Simulation summary

Experimentally, ZnTiO3 (R-3) has a density of 5.16 g/cm³ and a = 5.077, c = 13.92 Å (ecandrewsite (ilmenite type), powder). Calculations on ilmenite-type ZnTiO3 (R-3, No. 148) with DFT-PBE yield a density of 5.014 g/cm³, a mean distance to the nearest neighbour of 1.916 Å, a lattice constant a of 5.126 Å, a lattice constant c of 14.08 Å and a mean distance from the Zn site to its 6 nearest neighbours of 2.157 Å.
Calculations on AlGaO3 (R3c, No. 161) (biaxially strained by -2% in the (11-20) plane) with DFT-PBEsol (remark: without LO-TO splitting) yield a highest zone-center phonon of 740 cm⁻¹.
With DFT-PBE, we obtain for PdAuSn4Sb4 (C222, No. 21) (uniaxial strain ∥ [010]: +2.4%) a volume of 26.8 Å³ per atom.
Calculations on SiAl7 (P4/mmm, No. 123) with DFT-r2SCAN yield a density of states within about 0.2 eV of the Fermi level of 0.378 states/eV per atom.
Calculations on ZrSn3Se5Te3 (P3m1, No. 156) with rev-vdW-DF2 yield a density of 6.032 g/cm³, a mean distance to the nearest neighbour of 2.817 Å, a lattice constant a of 3.910 Å, a lattice constant c of 25.47 Å and a mean distance from the Sn site to its 6 nearest neighbours of 2.858 Å.
With DFT-PBEsol, we obtain for a sheet of GaTe (+1% biaxial strain in its plane) a hole mass (harmonic mean over directions) of 0.321 m_e, an energy relative to the unstrained cell of 1.121 meV/atom and a mean in-plane stress, positive in tension of 0.542 N/m.
Calculations on ordered NiGe0.375Si0.625 (Pm, No. 6) (biaxially strained by -1.5% in the (001) plane) with DFT-PBEsol yield a volume of 12.1 Å³ per atom.
With rev-vdW-DF2, we obtain for WReTe4 (P-6m2, No. 187) (at the lattice parameters of TiReTe4) a theoretical band gap of 0.00 eV.
With rSCAN, we obtain for MnZnO2 (P3m1) a density of states within about 0.2 eV of the Fermi level of 0.049 states/eV per atom, a spin polarisation near the Fermi level of 79.21 % and a largest spin moment on one atom of 4.444 μB.
Calculations on H4MnO2Br2 (C2/m, No. 12) (uniaxial strain ∥ [010]: +1%) with r2SCAN+rVV10 (remark: not the ground state; doubtful) yield a hole mass (harmonic mean over directions) of 1.584 m_e.
With DFT-PBEsol, we obtain for KTlCr2F6 (Fm-3m, No. 225) (biaxially strained by +2% in the (001) plane) a largest spin moment on one atom of 3.695 μB, an energy relative to the unstrained cell of 3.981 meV/atom and a mean in-plane stress, positive in tension of 2.508 GPa.
Calculations on Ga5AlAs6 (P3m1) with HSE06@PBE yield a theoretical band gap of 1.39 eV.
Calculations on TiAl (Cmmm, No. 65) with DFT-r2SCAN yield a volume of 16.1 Å³ per atom.
Calculations on TaZrN2 (P3m1) (at 4.5 GPa) with DFT-PBE yield a change in volume of -2.274 %.
Calculations on PdPt2NiSi4 (Pm, No. 6) with DFT-PBEsol yield a density of states within about 0.2 eV of the Fermi level of 0.281 states/eV per atom.
With DFT-PBE, we obtain for Ru2PdIrSi2 (P-6m2, No. 187) a density of 11.21 g/cm³, a mean distance to the nearest neighbour of 2.508 Å, a lattice constant a of 4.160 Å, a lattice constant c of 5.507 Å and a mean distance from the Ir site to its 3 nearest neighbours of 2.402 Å.
Calculations on Sn3Zr2TiO9 (Amm2, No. 38) with SevenNet-0 (machine-learned potential) yield a volume of 14.5 Å³ per atom.
Calculations on FeCoNi6 (P4/mmm, No. 123) with DFT-PBEsol yield a density of 9.224 g/cm³, a mean distance to the nearest neighbour of 2.454 Å, a lattice constant a of 3.475 Å, a lattice constant c of 6.962 Å and a mean distance from the Fe site to its 12 nearest neighbours of 2.463 Å.
Calculations on Cs2S (P63/mmc, No. 194) with GW (G0W0@LDA) yield a theoretical band gap of 3.80 eV.
With DFT-r2SCAN, we obtain for A-site-ordered BaYMn2O6 (C2/m, No. 12) a magnetic moment of 0.70 μB per atom.
Calculations on ScCrGe (Pnma, No. 62) with DFT-PBE yield a volume of 16.9 Å³ per atom.
Calculations on Li2ZnHfH8 (P-1, No. 2) (at 5 GPa) with DFT-PBEsol yield a density of 4.644 g/cm³, a mean distance to the nearest neighbour of 1.795 Å and a mean distance from the Hf site to its 9 nearest neighbours of 1.968 Å.
Calculations on ordered Si0.5Sn0.5 (Pmma, No. 51) (biaxially strained by -3.6% in the (100) plane) with vdW-DF-C09 yield a lowest optical phonon at the zone centre (negative if imaginary) of 36.08 cm⁻¹.
With DFT-r2SCAN, we obtain for scheelite-type CaMoO4 (I41/a, No. 88) (biaxially strained by -1% in the (001) plane) a strain normal to the (001) plane of 0.784 %.